compound	symmetry	theory	calculated E_g^dir [eV]	expt.
In2S3	No. 9	HSE06@PBE	2.519	In2S3 (β, tetragonal, spinel type, I41/amd): smallest direct gap = 2.03 eV